Simulation summary

Calculations on ordered Ca2Zn0.5Cd0.5N2 (space group Cmmm, No. 65) with GW (G0W0@PBE) yield a calculated electronic band gap of 0.96 eV.